{"compound": "gaseous Mo(NtBu)Br2", "system": "name: dibromo(tert-butylimido)molybdenum", "method": "ωB97M-V//ωB97X-D3(BJ)", "Mo 4d character of the orbital vacated on vertical ionization [%]": 67, "Br 4p character of the orbital vacated on vertical ionization [%]": 31, "r_rms of the orbital vacated on vertical ionisation [Å]": 1.7}
{"compound": "complex of InH(CH3)2 with BH2CH3 formed when In(CH3)3 and BH3 exchange ligands in the gas phase", "system": "S = 0", "method": "PW6B95-D3(BJ)//ωB97X-D3(BJ)", "remark": "not checked against measurements", "relative enthalpy ΔH at 298 K (isolated reactants taken as zero) [kJ mol⁻¹]": -154.1}
{"compound": "single antimony solute atom on a substitutional site 5.4 Å below the (100) surface of copper", "method": "BEEF-vdW on rescaled rev-vdW-DF2 geometries", "remark": "the same calculation in rev-vdW-DF2 missed its lab check on pure metals", "substitution energy of Sb for Cu (Sb referenced to gas-phase SbH3 minus 3/2 H2, Cu to solid Cu) [eV]": -0.86}
{"compound": "monoclinic HfO2", "space_group": "P21/c", "system": "As on O's site, on the O site with 4 Hf neighbours at a mean 2.20 Å, net spin 0 μB at charge +5 and 1 μB at charge +4, in a metastable form at charge +5", "method": "DD-r2SCAN", "remark": "it has rearranged away from the named sites; one charge is never the lowest (negative U); an unsure charge correction; such values missed their lab check", "Eem^vert (e⁻ capture, initial q = +5) [eV]": 1.73, "vertical excitation energy from the defect level to the CBM, initial charge state +4 [eV]": 6.35}
{"compound": "amorphous In-Zn oxide (In:Zn = 1:3)", "system": "O atom (bonded to 1 In and 3 Zn; 3.47 Å from the defect) at an O vacancy holding one H (charge +1; as H on metal; the missing O was bonded to 1 In and 3 Zn; nearest metals Zn at 1.9 Å, Zn at 1.9 Å, Zn at 2.5 Å, In at 2.7 Å and In at 3.3 Å)", "method": "r²SCAN", "remark": "not checked against measurements; a learned potential made the glass; the structure isn't a minimum in HSE06; without the cell's charged background, about 0.2 eV higher per unit of positive charge; with the core hole its sign may differ", "initial-state O 1s core-level binding energy shift relative to the O average in the defect-free film [eV]": -0.15, "ΔEB(O 1s, initial state) with respect to the same site in the defect-free cell [eV]": -0.06}
{"compound": "amorphous multicomponent oxide with In, Ga and Zn cations in a mole ratio of 1:3:6", "system": "Zn atom (bonded to 3 O; to 4 O without the defect; 2.34 Å from the defect) at an O vacancy (charge 0; the missing O was bonded to 1 Ga and 3 Zn; nearest metals Zn at 1.5 Å, Ga at 1.5 Å, Zn at 2.0 Å, Zn at 2.3 Å and Zn at 3.4 Å)", "method": "LAK on r2SCAN geometries", "remark": "such values missed their lab check; a learned potential made the glass", "⁶⁷Zn quadrupole coupling constant (C_Q) [MHz]": 54.8}
{"compound": "the reaction SiH2* → SiH* + H* on Si-terminated NiSi2(111)", "method": "harmonic transition-state theory on optB88-vdW//rev-vdW-DF2", "remark": "the same calculation in rev-vdW-DF2 missed its lab check on barriers", "log10(kf/s⁻¹) at 200 °C": 9.2, "log10(kf/s⁻¹) at 300 °C": 9.9, "log10(kf/s⁻¹) at 400 °C": 10.3, "log10 of the reverse rate constant in s⁻¹ at 300 °C, per site at unit coverages": 8.6}
{"compound": "Co", "space_group": "P63/mmc", "system": "Sn on Co's site at the prismatic ⟨a⟩ edge dislocation, Burgers vector 1/3⟨11-20⟩, line along [0001], glide plane (1-100), one defect per 8.2 Å of line", "method": "r2SCAN on RPBE geometries", "remark": "this method missed its lab check in other metals; this method wrongly puts fcc cobalt below hcp", "binding energy to the dislocation (positive = attractive) [eV]": 1.47}
{"compound": "gaseous BCl2(OiPr)", "system": "name: dichloro(isopropoxy)borane", "method": "ωB97X-D3(BJ)", "B partial atomic charge (Hirshfeld) [e]": 0.20, "Hirshfeld charge on each Cl atom [e]": -0.09, "Hirshfeld charge on the isopropoxide ligand [e]": -0.03}
{"compound": "amorphous multicomponent oxide with In, Ga and Zn cations in a mole ratio of 2:3:1", "system": "O atom (bonded to 1 In and 2 Ga; 3.30 Å from the defect) at an O vacancy holding one H (charge -1; as H on metal; the missing O was bonded to 1 In and 2 Ga; nearest metals Ga at 1.6 Å, Ga at 2.2 Å, In at 2.5 Å, Ga at 2.7 Å and Ga at 3.5 Å)", "method": "r²SCAN", "remark": "not checked against measurements; a learned potential made the glass; it may ionize in a larger cell; metals trap two of the electrons, and in HSE06 such forms are almost never as stable as charge +1; without the cell's charged background, about 0.2 eV higher per unit of positive charge; with the core hole its sign may differ", "initial-state O 1s core-level binding energy shift relative to the O average in the defect-free film [eV]": -0.24, "ΔEB(O 1s, initial state) with respect to the same site in the defect-free cell [eV]": -0.31}
{"compound": "second transition state in the aqueous oxidation of the Si-Ge bond of SiH2(GeH3)-GeH3 (a cluster model of SiGe) by H2O2 with F⁻", "system": "3 further explicit waters, etchant at 1 mol/L, its parts already together, multistep oxidation; at this point: Ge-O forms, Si-Ge breaks, O-O breaks and H transfer", "method": "B3LYP-D4/C-PCM", "length of the Si–Ge bond to the leaving group [Å]": 2.567, "imaginary frequency (absolute value) [cm-1]": 420}
{"compound": "As vacancy near the interface of Al2O3 on cation-terminated In0.5Ga0.5As(001)", "system": "within the In0.5Ga0.5As layer, 1.9 Å from its lower (001) face (cation-terminated) adjoining Al2O3 at interface 2, first shell 2 Ga + 2 In", "method": "HISS", "remark": "one site in one model; includes a wider rearrangement of the stack; the defect moves or rebonds away from this site; the same calculation in HSE06 missed its lab check", "effective electron correlation energy, U_eff, of the defect in charge state +2 [eV]": -0.61, "effective electron correlation energy, U_eff, of the defect in charge state +1 [eV]": 1.09}
{"compound": "adsorbate-free TiN(100) paired with non-crystalline SiO2 bearing 4.1 OH per square nanometre", "system": "initial uptake of RuO4 after the inhibitor trimethoxy(propyl)silane (100 Pa; a full layer wherever it stays), precursor partial pressure 10 Pa", "method": "transition-state theory on optB88-vdW//r2SCAN+rVV10 (no better than guessing on published processes)", "remark": "r2SCAN+rVV10 missed its lab check on sticking probabilities; first steps on ideal surfaces, not a film's selectivity; one patch of a glass that a learned potential made; the limits are for a further step that takes 1 s or no time; the slab has a lower form; this approach missed its lab check on selectivity; uptake on TiN(100) may be too high", "lower bound of log10 of the TiN(100)-to-SiO2 uptake-rate ratio at 150 °C": 10.1, "lower bound of log10 of the TiN(100)-to-SiO2 uptake-rate ratio at 250 °C": 6.8, "lower bound of log10 of the TiN(100)-to-SiO2 uptake-rate ratio at 350 °C": 6.1, "log10 of the TiN(100)/SiO2 uptake rate ratio, upper limit, at 150 °C": 22.2, "log10 of the TiN(100)/SiO2 uptake rate ratio, upper limit, at 250 °C": 7.8, "log10 of the TiN(100)/SiO2 uptake rate ratio, upper limit, at 350 °C": 9.1}
{"compound": "SrAg5", "space_group": "P6/mmm", "system": "r2SCAN structure", "method": "PBEsol + Boltzmann transport with a constant relaxation time", "remark": "the same calculation in r2SCAN missed its lab check on Hall coefficients for a constant mean free path", "low-field Hall coefficient R0 for H ∥ a at T = 295 K [×10⁻¹⁰ m³/C]": 0.080, "ordinary Hall coefficient R0 in the low-field limit (T = 295 K, H ∥ c, negative for electrons) [×10⁻¹⁰ m³/C]": -2.27, "low-field ordinary Hall constant at 295 K, averaged over field directions (positive if hole-like) [×10⁻¹⁰ m³/C]": -0.705}
{"compound": "amorphous In-Ga oxide (In:Ga = 1:5)", "system": "O atom (bonded to 1 In and 2 Ga; 2.64 Å from the defect) at an O vacancy holding one H (charge -1; as H on metal; the missing O was bonded to 3 Ga; nearest metals Ga at 2.1 Å, Ga at 2.2 Å, Ga at 2.3 Å, Ga at 3.1 Å and Ga at 3.7 Å)", "method": "LAK on r2SCAN geometries", "remark": "such values missed their lab check; a learned potential made the glass; metals trap two of the electrons, and in HSE06 such forms are almost never as stable as charge +1; includes a lasting rearrangement of the glass", "¹⁷O quadrupolar coupling constant C_Q [MHz]": 6.26}
{"compound": "amorphous multicomponent oxide with In, Ga and Zn cations in a mole ratio of 3:1:1", "system": "In atom (bonded to 6 O at 2.12 to 2.32 Å), defect-free, melt-quenched sample 2", "method": "HSE06 on r2SCAN geometries", "remark": "such values missed their lab check, which had only other elements; a learned potential made the glass", "quadrupole coupling constant C_Q of ¹¹⁵In [MHz]": -211}
{"compound": "amorphous ternary oxide containing indium and gallium in a mole ratio of 1 to 1", "system": "In atom (bonded to 5 O; 2.66 Å from the defect) at interstitial H (charge +1; as a hydroxyl; nearest metals In at 2.6 Å, In at 2.7 Å, Ga at 2.8 Å, In at 2.8 Å and Ga at 2.9 Å)", "method": "LAK on r2SCAN geometries", "remark": "such values missed their lab check, which had only other elements; a learned potential made the glass", "quadrupole coupling constant C_Q of ¹¹⁵In [MHz]": 264}
{"compound": "reaction HF + SiF(OH)2(OSiF3) → SiF4 + SiF(OH)3 in aqueous solution", "system": "1 M in pure H2O, no dissociation, no explicit solvent waters", "method": "DLPNO-CCSD(T)/CBS//B3LYP-D4 plus ωB97M-V/SMD solvation", "remark": "checked against only a few measurements; the continuum hydrates HF too weakly", "ΔG at 25 °C [kJ mol⁻¹]": -15.8}
{"compound": "amorphous Ga2O3", "system": "O atom (bonded to 3 Ga at 1.85 to 1.97 Å), defect-free, quenched sample 3", "method": "r2SCAN with semicore states", "remark": "such values missed their lab check; a learned potential made the glass", "¹⁷O quadrupolar coupling constant C_Q [MHz]": 5.98}
{"compound": "amorphous Zr2Al2O7", "system": "reaction Al-O + HF → Al-F + H-O of one molecule with one Al-O bond, at one 2 Å bond picked as typical, with the attacked Al bonded to 6 O, and the leaving O to 2 Al and 1 Zr at angles of 98° and 126° to the bond", "method": "r2SCAN on r2SCAN+rVV10 geometries", "remark": "the same calculation in r2SCAN+rVV10 missed its lab check on reaction energies; a learned potential made the glass; other bonds change too; the search is unsure in glasses with a metal; the molecule falls apart with no barrier", "energy of reaction from the separated gas molecule and glass, negative when energetically favored [eV]": -0.32}
{"compound": "process e⁻ + MoF4(OH) → MoF4 + OH⁻ (dissociative attachment, gas phase)", "method": "B2GP-PLYP-D3(BJ)//ωB97X-D3(BJ)", "remark": "not checked against measurements", "0 K thermochemical limit for the reaction [eV]": 1.66}
{"compound": "amorphous SiO2 with 4.1 OH/nm²", "system": "bis(tert-butylimido)bis(dimethylamido)molybdenum adsorbed on a full inhibitor layer of butylphosphonic acid (bound by BuPO3H2 + OH* → PC4H10O3* + H2O; 3.4 per nm²), supercell area of 1.45 nm²", "method": "HSE06-D3(BJ)//r2SCAN+rVV10", "remark": "not checked against measurements; one patch of a glass that a learned potential made; the slab has a lower form", "adsorption energy of the intact molecule, negative when bound [eV]": -0.99}
{"compound": "V_O + 2 H near the a-Al2O3/a-In3GaZn2O8 interface", "system": "in the amorphous Al2O3, 5.2 Å away from interface 1", "method": "HSE06", "remark": "one site in one model; a nearby site is lower; a lower state of another sort isn't counted; a lower structure may be missing; the passivant doesn't stay bonded at the defect; not checked against measurements", "E_bind(2 H) referenced to free atoms, positive for binding, at EF = EV of a-In3GaZn2O8 [eV]": 8.72, "EB (positive = exothermic binding) from 2 atomic H, midgap EF in a-In3GaZn2O8 [eV]": 6.46}
{"compound": "amorphous ternary oxide containing gallium and zinc in a mole ratio of 5 to 1", "system": "Ga atom (neighbours O at 1.83, 1.86 and 1.88 Å; H at 1.57 Å; nearest metal Zn at 2.96 Å; 1.57 Å from the defect) at an O vacancy holding two H (charge +2; as one H on metal and a hydroxyl; the missing O was bonded to 2 Ga and 2 Zn; nearest metals Ga at 1.8 Å, Zn at 2.2 Å, Ga at 2.3 Å, Zn at 2.5 Å and Ga at 3.2 Å)", "method": "LAK on r2SCAN geometries", "remark": "such values missed their lab check; a learned potential made the glass", "nuclear quadrupole coupling constant C_Q of ⁷¹Ga [MHz]": 21.2, "quadrupolar asymmetry parameter ηQ": 0.81}